formula  space group  method  result
orthorhombic Co2FeO4 (iron cobaltite)  Imma  r²SCAN+U  square root of the per-axis mean-square displacement (MSD) of Co at 0 K 0.037 angstrom; square root of the per-axis mean-square displacement (MSD) of Fe at 0 K 0.039 angstrom; square root of the per-axis mean-square displacement (MSD) of O at 0 K 0.051 angstrom
chalcopyrite copper indium ditelluride  -  r²SCAN+rVV10  square root of the per-axis mean-square displacement (MSD) of Cu at 0 K 0.053 angstrom; square root of the per-axis mean-square displacement (MSD) of In at 0 K 0.043 angstrom; square root of the per-axis mean-square displacement (MSD) of Te at 0 K 0.040 angstrom
trigonal BaZnO2 (barium zinc oxide)  P3121  r2SCAN  square root of the per-axis mean-square displacement (MSD) of Ba at 0 K 0.039 angstrom; square root of the per-axis mean-square displacement (MSD) of Zn at 0 K 0.042 angstrom; square root of the per-axis mean-square displacement (MSD) of O at 0 K 0.064 angstrom
hexagonal LaZnSn  P63/mmc  r2SCAN  square root of the per-axis mean-square displacement (MSD) of La at 0 K 0.036 angstrom; square root of the per-axis mean-square displacement (MSD) of Zn at 0 K 0.049 angstrom; square root of the per-axis mean-square displacement (MSD) of Sn at 0 K 0.038 angstrom
triclinic BaMoF6  P-1  r²SCAN+U  square root of the per-axis mean-square displacement (MSD) of Ba at 0 K 0.040 angstrom; square root of the per-axis mean-square displacement (MSD) of Mo at 0 K 0.037 angstrom; square root of the per-axis mean-square displacement (MSD) of F at 0 K 0.068 angstrom
Y3SnC  Pm-3m  r2SCAN  square root of the per-axis mean-square displacement (MSD) of Y at 0 K 0.039 angstrom; square root of the per-axis mean-square displacement (MSD) of Sn at 0 K 0.039 angstrom; square root of the per-axis mean-square displacement (MSD) of C at 0 K 0.058 angstrom
monoclinic Ba2Bi2O2S3  C2/m  r²SCAN+rVV10  square root of the per-axis mean-square displacement (MSD) of Ba at 0 K 0.038 angstrom; square root of the per-axis mean-square displacement (MSD) of Bi at 0 K 0.035 angstrom; square root of the per-axis mean-square displacement (MSD) of O at 0 K 0.060 angstrom; square root of the per-axis mean-square displacement (MSD) of S at 0 K 0.059 angstrom
parakeldyshite (Na2ZrSi2O7)  -  r2SCAN  square root of the per-axis mean-square displacement (MSD) of Na at 0 K 0.071 angstrom; square root of the per-axis mean-square displacement (MSD) of Zr at 0 K 0.033 angstrom; square root of the per-axis mean-square displacement (MSD) of Si at 0 K 0.041 angstrom; square root of the per-axis mean-square displacement (MSD) of O at 0 K 0.059 angstrom